2×1 reconstruction of Si(100) saturated with one H per dimer atom, compared against amorphous SiO2 carrying 4.1 OH per nm², initial uptake of methoxo(methyl)bis(methylcyclopentadienyl)hafnium with no inhibitor, precursor pressure of 10 Pa / transition-state theory on ωB97M-V//r²SCAN+rVV10 (no better than guessing on published processes) (remark: r2SCAN+rVV10 missed its lab check on sticking probabilities; first steps on ideal surfaces, not a film's selectivity; one patch of a glass that a learned potential made; the reference surface relaxed to a lower form; the slab has a lower form; this approach missed its lab check on selectivity) / log10 of the uptake rate on H-terminated Si over that on SiO2 (150 °C): -16.2 / log10 of the uptake rate on H-terminated Si over that on SiO2 (250 °C): -13.0 / log10 of the uptake rate on H-terminated Si over that on SiO2 (350 °C): -10.4